Simulation summary

According to r2SCAN+rVV10, the band of the O-H stretch of OH bonded to Si (one mode per cell) at the reacting site after the step O-HfI3* + H2O → O-HfI2(OH)* + HI (earlier: HfI4 binds at O-H and loses I as HI) on low-cristobalite SiO2(101) (single-silanol coverage: 4.9 nm⁻²) (1.6 nm² cell) (remark: such values missed their lab check in r2SCAN+rVV10; the product may have lower forms) has a harmonic wavenumber of 3814 cm-1, an anharmonic wavenumber (Morse estimate) of 3627 cm-1 and a harmonic wavenumber with D in place of H of 2778 cm-1.